We ran GGA-PBEsol on PuGa2 [P6/mmm, hexagonal] (+0.75% biaxial strain in the (11-20) plane) and found that its magnetic moment is 1.9 μB/atom.

We ran r2SCAN+SOC on wolframite-type MnMoO4 and found that its magnetic moment is 0.8 μB/atom.

When NdGeSi [Cmcm] is calculated with HISS, the magnetic moment is 1.0 μB/atom.

We ran LDA on TiRhCoGa [I-4m2, tetragonal] and found that its magnetic moment is 0.0 μB/atom.